Calculated properties

## the gas-phase reaction IrCl(PF3)2 → Ir(PF3)2 + Cl
a collision-limit estimate on CCSD(T)//PBE0-D3(BJ) results
remark: not checked against measurements
log10 of an upper bound on the high-pressure rate constant in s⁻¹ (200 °C): -29.6
log10 of an upper bound on the high-pressure rate constant in s⁻¹ (300 °C): -21.3
log10 of an upper bound on the high-pressure rate constant in s⁻¹ (400 °C): -15.4

## gas-phase reaction SbCl2(OEt) → SbCl2 + OEt
a collision-limit estimate on ωB97M(2)//PBE0-D3(BJ) results
remark: not checked against measurements
log10 of an upper bound on the high-pressure rate constant in s⁻¹ (200 °C): -14.9
log10 of an upper bound on the high-pressure rate constant in s⁻¹ (300 °C): -8.9
log10 of an upper bound on the high-pressure rate constant in s⁻¹ (400 °C): -4.6

## the gas-phase reaction HfCp2(OH)2 → HfCp2(OH) + OH
a collision-limit estimate on ωB97M(2)//PBE0-D3(BJ) results
remark: not checked against measurements
log10 of an upper bound on the high-pressure rate constant in s⁻¹ (200 °C): -33.0
log10 of an upper bound on the high-pressure rate constant in s⁻¹ (300 °C): -24.0
log10 of an upper bound on the high-pressure rate constant in s⁻¹ (400 °C): -17.7

## the gas-phase reaction GeCl3(NEt2) → GeCl2(NEt2) + Cl
a collision-limit estimate on PBE0-D3(BJ) results
remark: not checked against measurements
log10 of an upper bound on the high-pressure rate constant in s⁻¹ (200 °C): -22.2
log10 of an upper bound on the high-pressure rate constant in s⁻¹ (300 °C): -15.3
log10 of an upper bound on the high-pressure rate constant in s⁻¹ (400 °C): -10.5